| crystal | symmetry | case | theory | remark | result |
|---|---|---|---|---|---|
| TaGa2 | Cmmm | (511) surface | DFT-r2SCAN | - | electron work function 4.5 eV |
| AsSc4Se3 | I4/mmm | - | DFT-r2SCAN | 100% if the elements aren't told apart | area fraction of the dominant facet family in the Wulff shape 66 % |
| HfO4Zn2 | C2/m | - | DFT-HSE06 | - | calculated E_g^dir 4.56 eV |
| Si19Te8 | R3c | (0001) face | DFT-r2SCAN | may be polar | surface formation energy 0.7 J/m2 |